| formula | space group | theory | remark | magnetic moment per atom [Bohr magnetons per atom] |
|---|---|---|---|---|
| sodium iron fluoride NaFe2F6 | P312 | r2SCAN+U | the magnetic order is undecided | 1.00 |
| K3LuCl6 | P-31c | GGA-PBE | - | 0.00 |
| magnesium manganese nitride Mg9Mn3N8 | R-3 | r2SCAN meta-GGA | - | 0.00 |
| ScHS | P4/nmm | HSEsol | - | 0.00 |